Simulation summary

Nb4CN2 [I-4m2] was studied in PBEsol, where its lattice parameter along the a axis equals 4.377 Å, its c-axis lattice parameter equals 8.689 Å, its mass density equals 8.214 g cm⁻³, its nearest-neighbor distance averaged over all atoms equals 2.151 Å and its average distance d_avg from Nb to the 4 nearest atoms equals 2.177 Å.
Within PBE+D3(BJ), a two-dimensional crystal of BeSiCS (two layers, parallel, S over S) is found to have a lattice parameter along the a axis of 3.207 Å, a nearest-neighbor distance averaged over all atoms of 1.890 Å, a vertical distance between the top and bottom atoms of 9.204 Å and a vertical separation of the two layer centers of 6.059 Å.
Within PBE+D3(BJ), a two-dimensional crystal of PtTe2 is found to have a lattice parameter along the a axis of 3.971 Å, a nearest-neighbor distance averaged over all atoms of 2.690 Å and a vertical distance between the top and bottom atoms of 2.816 Å.
Within PBE+D3(BJ), a two-dimensional crystal of InTe (two layers, parallel, Te over Te) is found to have a lattice parameter along the a axis of 4.288 Å, a nearest-neighbor distance averaged over all atoms of 2.815 Å, a vertical distance between the top and bottom atoms of 15.24 Å and a vertical separation of the two layer centers of 9.637 Å.
Li3PSe4 [I-42m] was studied in PBE, where its lattice parameter along the a axis equals 5.958 Å, its c-axis lattice parameter equals 10.57 Å, its mass density equals 3.252 g cm⁻³, its nearest-neighbor distance averaged over all atoms equals 2.368 Å and its average distance d_avg from Se to the 4 nearest atoms equals 2.497 Å.
Within PBEsol, Cd2SeTe [P3m1] is found to have a lattice parameter along the a axis of 4.433 Å, a c-axis lattice parameter of 7.257 Å, a mass density of 5.800 g cm⁻³, a nearest-neighbor distance averaged over all atoms of 2.675 Å and an average distance d_avg from Cd to the 4 nearest atoms of 2.719 Å.
A two-dimensional crystal of BiSbSe3 (two layers, parallel, Se over a deeper Se) was studied in PBE+D3(BJ), where its lattice parameter along the a axis equals 4.073 Å, its nearest-neighbor distance averaged over all atoms equals 2.862 Å, its vertical distance between the top and bottom atoms equals 16.42 Å and its vertical separation of the two layer centers equals 9.474 Å.
A two-dimensional crystal of ordered AlTe0.5Se0.5 (two layers, turned 180°, Se over Te) was studied in PBE+D3(BJ), where its lattice parameter along the a axis equals 3.898 Å, its nearest-neighbor distance averaged over all atoms equals 2.549 Å, its vertical distance between the top and bottom atoms equals 14.01 Å and its vertical separation of the two layer centers equals 8.988 Å.
Within PBE+D3(BJ), a sheet of PtSSe (two layers, turned 180°, Se over S) is found to have a lattice parameter along the a axis of 3.619 Å, a nearest-neighbor distance averaged over all atoms of 2.444 Å, a vertical distance between the top and bottom atoms of 8.703 Å and a vertical separation of the two layer centers of 6.123 Å.
AlVSe4 [P2/m] was studied in PBE+D3(BJ), where its lattice parameter along the a axis equals 5.775 Å, its b lattice parameter equals 3.393 Å, its c-axis lattice parameter equals 6.190 Å, its mass density equals 5.393 g cm⁻³, its nearest-neighbor distance averaged over all atoms equals 2.483 Å and its angle β between the conventional lattice vectors a and c equals 90.25 deg.
Within PBE+D3(BJ), a two-dimensional crystal of NbSe2 (two layers, turned 180°, Se over Se) is found to have a lattice parameter along the a axis of 3.424 Å, a nearest-neighbor distance averaged over all atoms of 2.594 Å, a vertical distance between the top and bottom atoms of 10.12 Å and a vertical separation of the two layer centers of 6.744 Å.
Within rev-vdW-DF2, a two-dimensional crystal of WTe2 is found to have a lattice parameter along the a axis of 3.533 Å, a nearest-neighbor distance averaged over all atoms of 2.734 Å and a vertical distance between the top and bottom atoms of 3.642 Å.